First-principles data

Within DD-PBE0, substitutional Cl on the O site in amorphous Ga-Zn-O (Ga:Zn = 5:1) (EF = CBM, chemical-potential references ½Cl2, ½O2) (remark: a learned potential made the glass; not checked against measurements) is found to have a standard deviation of the defect formation energy across sites (q = +1) of 0.61 eV and a standard deviation of the defect formation energy across sites (q = -1) of 0.80 eV.
Within HISS, interstitial H in amorphous In-Ga-Zn oxide (In:Ga:Zn = 10:1:1) (Fermi level at the conduction band minimum, against ½H2) (remark: a learned potential made the glass; not checked against measurements) is found to have a SD over sites of the formation energy E_f in the -1 charge state (non-hydride configurations excluded at -1) of 0.56 eV.